PET-OMat-S (machine-learned potential) gives Zr3ScAg4Ga4 in C2/m, monoclinic a formation enthalpy of -0.35 eV per atom.
DFT (PBEsol) predicts that cubic double perovskite Cs2InBiCl6 has a lowest Γ-point phonon frequency excluding acoustic modes (imaginary reported as negative) of -40.46 cm-1.
HSE06 hybrid DFT gives Zr8In in I4/mmm, tetragonal a lowest Γ-point phonon frequency excluding acoustic modes (imaginary reported as negative) of 85.55 cm-1.
DFT (PBEsol) gives BaPt2Zn2 in I4/mmm, tetragonal (remark: without LO-TO splitting) a highest Γ-point phonon frequency of 173 cm-1.
rev-vdW-DF2 gives PtAgCu2 in I4/mmm, tetragonal an average DOS within approximately ±0.2 eV of the Fermi level of 0.275 states/eV per atom and an average band velocity magnitude at EF of 8.727 10⁵ m/s.
r2SCAN meta-GGA predicts that BaAl2Si2 in P-3m1, trigonal has a formation enthalpy of -0.34 eV per atom.
r²SCANh predicts that In2O3 in C2/m has a calculated Eg (direct) of 2.429 eV. When In2O3 (bixbyite, Ia-3) is measured, the band gap is 2.9 eV (direct).
HSE06 hybrid DFT gives IrPdCuAl in F-43m, cubic a lowest Γ-point phonon frequency excluding acoustic modes (imaginary reported as negative) of 160.5 cm-1.
PET-OMat-S (machine-learned potential) predicts that LiInTe2 in P-3m1, trigonal has a lowest Γ-point phonon frequency excluding acoustic modes (imaginary reported as negative) of 74.27 cm-1.
r2SCAN meta-GGA gives CaIn2PbBr6 in R3, rhombohedral (-1.5% uniaxial strain along [0001]) an average Poisson strain of 0.458 %.
r2SCAN meta-GGA predicts that Ba2GaO4 in I4/mmm, tetragonal has a calculated density of 6.340 g cm⁻³, a mean NN distance of 2.210 Å, a unit-cell edge length a of 4.026 Å and a Ga-site bond length averaged over the 6 nearest neighbours of 2.008 Å.
DD-r²SCANH gives RbY2AgS4 in P-6m2, hexagonal a calculated energy gap of 3.78 eV.